crystal & system & theory & remark & lower limit of the common logarithm of the Mo(110)-to-SiOCH uptake-rate ratio at 150 °C & upper bound of log_10(r_Mo(110)/r_SiOCH), r = uptake rate, at 150 °C \\
\hline
clean Mo(110) vs. methylated amorphous SiO$_2$ as a proxy for SiOCH, with Si-CH$_3$ and OH densities of 2.8 and 1.4 nm⁻² & initial uptake of bis(ethylcyclopentadienyl)ruthenium after the inhibitor acetylacetone (enol) (100 Pa; a full layer wherever it stays), gas-phase precursor at a pressure of 10 Pa & transition-state theory on rev-vdW-DF2//r2SCAN+rVV10 (no better than guessing on published processes) & this method missed its lab check on sticking probabilities; first steps on ideal surfaces, not a film's selectivity; one patch of a glass that a learned potential made; the limits are for a further step that takes 1 s or no time; the slab may have a lower form; this approach missed its lab check on selectivity; uptake on Mo(110) may be too high; uptake on SiOCH may be too high & -9.0 & -6.0 \\